Calculated properties

With HSE06, we obtain for NbMnPtAl [F-43m] (remark: doubtful: the cell is unstable against strain in DFT) a shear modulus (Hill average) of 31.61 GPa, a Young's modulus (Hill average) of 88.81 GPa, an elastic constant C11 of 159.6 GPa, an elastic constant C12 of 153.0 GPa, an elastic constant C44 of 90.20 GPa and a Poisson's ratio (Hill average) of 0.405.

Calculations on YZn2Ga2 [I4/mmm] with PET-OMat-S (machine-learned potential) yield a shear modulus (Hill average) of 32.42 GPa, a Young's modulus (Hill average) of 84.82 GPa, an elastic constant C11 of 105.0 GPa, an elastic constant C12 of 47.32 GPa, an elastic constant C13 of 62.40 GPa and an elastic constant C33 of 113.8 GPa.

With rVV10, we obtain for CSe2 [Cmce] (at 0.5 GPa) a shear modulus (Hill average) of 4.43 GPa, a Young's modulus (Hill average) of 11.94 GPa and a Poisson's ratio (Hill average) of 0.347.

With PET-OMat-S (machine-learned potential), we obtain for Ga$_7$AlN$_4$P$_4$ [P3m1] a shear modulus (Hill average) of 56.18 GPa, a Young's modulus (Hill average) of 141.5 GPa, an elastic constant C11 of 166.8 GPa, an elastic constant C12 of 52.77 GPa, an elastic constant C13 of 56.56 GPa and an elastic constant C33 of 227.1 GPa.

Calculations on Ca2Se3 [P-1] with LDA yield a shear modulus (Hill average) of 20.50 GPa, a Young's modulus (Hill average) of 54.11 GPa, a Poisson's ratio (Hill average) of 0.320, a longitudinal speed of sound in a polycrystal of 4.245 km/s and a transverse speed of sound in a polycrystal of 2.185 km/s.

With PBEsol, we obtain for In6AlSb7 [R3] a shear modulus (Hill average) of 20.60 GPa, a Young's modulus (Hill average) of 53.36 GPa, an elastic constant C11 of 74.86 GPa, an elastic constant C12 of 30.06 GPa, an elastic constant C13 of 25.65 GPa and an elastic constant C33 of 78.62 GPa.

Calculations on Zr$_3$Nb$_2$Pt [Cmmm] with SevenNet-l3i5 (machine-learned potential) yield a shear modulus (Hill average) of 13.36 GPa, a Young's modulus (Hill average) of 38.75 GPa, a Poisson's ratio (Hill average) of 0.450, a longitudinal speed of sound in a polycrystal of 4.030 km/s, a transverse speed of sound in a polycrystal of 1.214 km/s and an elastic Debye temperature of 151.8 K.

With MACE-MPA-0 (machine-learned potential), we obtain for CrPt$_2$Al$_4$ [R$\bar{3}$m] a shear modulus (Hill average) of 79.71 GPa, a Young's modulus (Hill average) of 203.6 GPa, an elastic constant C11 of 267.8 GPa, an elastic constant C12 of 109.4 GPa, an elastic constant C13 of 84.51 GPa and an elastic constant C33 of 277.0 GPa.

With PET-OMat-S (machine-learned potential), we obtain for BeHgCuTe3 [Imm2] a shear modulus (Hill average) of 16.21 GPa, a Young's modulus (Hill average) of 43.52 GPa, a Poisson's ratio (Hill average) of 0.343, a longitudinal speed of sound in a polycrystal of 3.208 km/s, a transverse speed of sound in a polycrystal of 1.570 km/s and an elastic Debye temperature of 173.7 K.

Calculations on BaPdZn$_3$ [Pm$\bar{3}$m] with MACE-MPA-0 (machine-learned potential) yield a shear modulus (Hill average) of 22.42 GPa, a Young's modulus (Hill average) of 58.39 GPa, an elastic constant C11 of 123.6 GPa, an elastic constant C12 of 12.02 GPa, an elastic constant C44 of 10.86 GPa and a Poisson's ratio (Hill average) of 0.302.

Calculations on HfTaSi$_2$C$_4$ [P3m1] with PET-OMat-S (machine-learned potential) yield a shear modulus (Hill average) of 66.10 GPa, a Young's modulus (Hill average) of 176.5 GPa, an elastic constant C11 of 311.8 GPa, an elastic constant C12 of 100.7 GPa, an elastic constant C13 of 106.5 GPa and an elastic constant C33 of 360.2 GPa.

Calculations on CuCrS$_2$ (copper chromium disulfide) [P6$_3$/mmc] with MACE-MPA-0 (machine-learned potential) yield a shear modulus (Hill average) of 23.57 GPa, a Young's modulus (Hill average) of 64.06 GPa, an elastic constant C11 of 97.40 GPa, an elastic constant C12 of 41.86 GPa, an elastic constant C13 of 52.95 GPa and an elastic constant C33 of 255.9 GPa.

With MACE-MPA-0 (machine-learned potential), we obtain for Fe$_2$Ni$_9$Si [P4/mmm] a shear modulus (Hill average) of 96.29 GPa, a Young's modulus (Hill average) of 250.4 GPa, an elastic constant C11 of 291.3 GPa, an elastic constant C12 of 161.7 GPa, an elastic constant C13 of 169.8 GPa and an elastic constant C33 of 293.5 GPa.

With MACE-MPA-0 (machine-learned potential), we obtain for TiNi$_4$In$_3$ [I4/mmm] a shear modulus (Hill average) of 39.96 GPa, a Young's modulus (Hill average) of 108.3 GPa, an elastic constant C11 of 203.7 GPa, an elastic constant C12 of 59.93 GPa, an elastic constant C13 of 109.3 GPa and an elastic constant C33 of 153.9 GPa.

Calculations on Mg$_3$Hg$_3$Se$_5$Te [P3m1] with PBEsol yield a shear modulus (Hill average) of 13.51 GPa, a Young's modulus (Hill average) of 36.97 GPa, an elastic constant C11 of 71.17 GPa, an elastic constant C12 of 39.33 GPa, an elastic constant C13 of 32.44 GPa and an elastic constant C33 of 69.84 GPa.

With N12, we obtain for Ba$_2$AuP [R3m] a shear modulus (Hill average) of 13.07 GPa, a Young's modulus (Hill average) of 33.56 GPa, an elastic constant C11 of 44.20 GPa, an elastic constant C12 of 19.62 GPa and an elastic constant C13 of 15.87 GPa.

With PBEsol, we obtain for Ca$_6$IrO [P$\bar{3}$1m] a shear modulus (Hill average) of 8.50 GPa, a Young's modulus (Hill average) of 22.81 GPa, an elastic constant C11 of 41.55 GPa, an elastic constant C12 of 12.04 GPa, an elastic constant C13 of 9.07 GPa and an elastic constant C33 of 78.92 GPa.

With MACE-MPA-0 (machine-learned potential), we obtain for Pt$_5$Rh$_3$ [R$\bar{3}$m] a shear modulus (Hill average) of 86.39 GPa, a Young's modulus (Hill average) of 232.3 GPa, an elastic constant C11 of 380.0 GPa, an elastic constant C12 of 192.8 GPa, an elastic constant C13 of 177.4 GPa and an elastic constant C33 of 390.9 GPa.

Calculations on BaSrTi$_2$O$_6$ (BST50) [R3m] with PBEsol yield a shear modulus (Hill average) of 63.85 GPa, a Young's modulus (Hill average) of 166.0 GPa, an elastic constant C11 of 285.5 GPa, an elastic constant C12 of 92.19 GPa and an elastic constant C13 of 58.29 GPa.

Calculations on SrPdBr6 [R-3m] with PET-MAD-S 1.6 (machine-learned potential) yield a shear modulus (Hill average) of 9.73 GPa, a Young's modulus (Hill average) of 21.08 GPa, an elastic constant C11 of 11.70 GPa, an elastic constant C12 of -0.01 GPa, an elastic constant C13 of 6.89 GPa and an elastic constant C33 of 48.60 GPa.

With PET-OMat-S (machine-learned potential), we obtain for CuSn$_4$ [P3$_1$21] a shear modulus (Hill average) of 12.39 GPa, a Young's modulus (Hill average) of 34.09 GPa, an elastic constant C11 of 62.41 GPa, an elastic constant C12 of 39.55 GPa, an elastic constant C13 of 35.35 GPa and an elastic constant C33 of 66.85 GPa.

With r²SCAN+rVV10, we obtain for HfReS2Se2 [P-3m1] (remark: doubtful) a shear modulus (Hill average) of 17.05 GPa, a Young's modulus (Hill average) of 31.78 GPa, an elastic constant C11 of 35.09 GPa, an elastic constant C12 of -4.78 GPa, an elastic constant C13 of -4.17 GPa and an elastic constant C33 of 40.21 GPa.

Calculations on C5H5I3GaN [P21/c] with PET-MAD-S 1.6+D3(BJ) (machine-learned potential) yield a shear modulus (Hill average) of 5.02 GPa, a Young's modulus (Hill average) of 12.55 GPa and a Poisson's ratio (Hill average) of 0.249.

With MACE-MPA-0 (machine-learned potential), we obtain for V$_2$Ru [P$\bar{3}$m1] a shear modulus (Hill average) of 94.46 GPa, a Young's modulus (Hill average) of 251.3 GPa, an elastic constant C11 of 361.8 GPa, an elastic constant C12 of 174.7 GPa, an elastic constant C13 of 194.1 GPa and an elastic constant C33 of 369.0 GPa.